DFT results

rutile vanadium(IV) oxide (space group P4₂/mnm); r2SCAN+U; formation energy: -2.46 eV/atom; vs measured: formation enthalpy = -713 kJ/mol (tetragonal)
orthorhombic AmBa₂CoCu₂O₇ (space group Pmmm); r2SCAN+U; nearest neighbours (Co–O): 1.83 Å; nearest neighbours (Cu–O): 1.93 Å; nearest neighbours (Am–O): 2.40 Å; nearest neighbours (Ba–O): 2.76 Å
rhombohedral Mn₃OsTa₂ (space group R3̄m), 189Os nuclear gamma resonance (NGR) spectrum; r²SCAN; isomer shift against a source of ¹⁸⁹Ir (Os): -1.89 mm/s
Hf4C2BiAs (space group P-6m2); r²SCAN; field gradient Vzz (As): -1.93 ×10²¹ V/m²; field gradient's asymmetry (As): 0.00; quadrupole coupling size (As): 14.5 MHz; highest NQR line (As): 7.26 MHz
monoclinic CCeClN₂ (space group P2₁/m); r2SCAN shifted to the HSE06 gap; refractive index at long wavelengths: 1.94; electronic permittivity: 3.77; refractive index at 589 nm: 1.97; birefringence at long wavelengths: 0.354; birefringence at 589 nm: 0.375; Abbe number: 47
orthorhombic CaNi₅P₃ (space group Cmcm); r²SCAN; plasma frequency: 2.53 eV; rms Fermi velocity: 2.69 ×10⁵ m/s; resistivity times mean free path: 22.5 ×10⁻¹⁶ Ω m²; lowest plasma frequency: 2.18 eV; highest plasma frequency: 3.09 eV; resistivity times mean free path along best axis: 16.6 ×10⁻¹⁶ Ω m²
tetragonal AuBaGa₂Ni (space group P4/nmm); r²SCAN; interband ε2 (0.5 eV): 50; interband ε2 (0.75 eV): 46; interband ε2 (1 eV): 36; interband ε2 (1.25 eV): 27; interband ε2 (1.5 eV): 27; interband ε2 (2 eV): 14
orthorhombic Pd₂Pt₃Ti (space group Cmmm); r²SCAN; resistivity times mean free path along worst axis: 13.1 ×10⁻¹⁶ Ω m²
hexagonal B₂GdRu₃ (space group P6/mmm); r²SCAN; formation energy: -0.48 eV/atom
trigonal CoP₈W (space group P3̄1c); r²SCAN; shear modulus: 128 GPa; Young's modulus: 303 GPa; Poisson ratio: 0.18; density: 5.62 g/cm³; hydrostatic bulk modulus: 160 GPa; universal anisotropy index: 0.13
Mn2SiO5 (space group Pnnm); r2SCAN+U; mean Bader basin volume (Mn): 8.6 Å³; mean Bader basin volume (Si): 2.8 Å³; mean Bader basin volume (O): 14.6 Å³
triclinic EuMo₆S₈; r²SCAN; states at the Fermi level: 0.73 per eV per atom
monoclinic CaS₆Sc₅ (space group C2/m); r²SCAN; bulk modulus: 98 GPa
monoclinic Br₂La₄OsPt (space group P2/m); r2SCAN+rVV10; mean Bader basin volume (La): 24.4 Å³; mean Bader basin volume (Os): 33.0 Å³; mean Bader basin volume (Pt): 34.0 Å³; mean Bader basin volume (Br): 36.3 Å³
monoclinic AlCa₂O₆Pd (space group P2₁/c); r²SCAN; quadrupole coupling size (Al): 1.01 MHz; highest NQR line (Al): 0.294 MHz
L12 AlCu₃; r²SCAN; shear modulus: 44.7 GPa; Poisson ratio: 0.37; density: 7.48 g/cm³; hydrostatic bulk modulus: 152 GPa; universal anisotropy index: 8.3; bulk over shear modulus: 3.39